Calculated properties

Si:H glass (62 at.% Si and 38 at.% H, 1.868 g/cm3) was studied in r2SCAN+rVV10 (remark: a learned potential made the glass), where its pressure equals 1.2 GPa.